First-principles data

Compound; Symmetry; System; Functional; Remark; Computed electronic band gap [eV]; experiment
tetragonal Ag2HgSnSe4; I-42m; -; HSE; -; 0.33; -
tetragonal Li4AgI5; I4/mmm; -; WC; -; 1.40; -
hexagonal InGaO3; P6_3/mmc; -; RPBE; -; 1.68; InGaO3 (β-Ga2O3 type, C2/m): band gap = 3.3 eV (approximate)
diamond cubic Si; Fd-3m; -; LAK; -; 1.19; band gap = 1.17 eV (indirect)
MgHgZn2S4; P3m1; P3m1 order with 30% unlike pairs; HSE06@PBE; -; 1.91; -
tetragonal SrZrO3; I4/mcm; lattice fixed to that of BaZrO3; HSE06@PBE; -; 5.27; -
trigonal ordered Cd0.25Zn0.75Te; P3m1; [0001] axis strained uniaxially by +1%; PBE0; -; 2.28; -
WReS4; -; sheet; HSE; -; 0.00; -
TiSeTe; -; sheet; LDA; doubtful: so small a gap may close between the k-points; 0.02; -
MgS2; P63/mmc; -; LDA (VWN); -; 0.78; -
hexagonal LaH2F; P6/mmm; -; GW (G₀W₀@PBE); doubtful: the step to a band edge, which was taken from another method's bands, may not hold here; 3.61; -
monoclinic CaTeO3; P2_1/m; -; r2SCANh; -; 3.89; -